First-principles data

| compound | space group | theory | remark | mixing energy relative to RbLi2InCl6 and RbLi2InBr6 in the R-3 structure [meV atom⁻¹] |
|---|---|---|---|---|
| InLi2RbBrCl5 | #1 | DFT-HSE06 | doubtful: it includes the strain energy of another functional's geometry | 0.694 |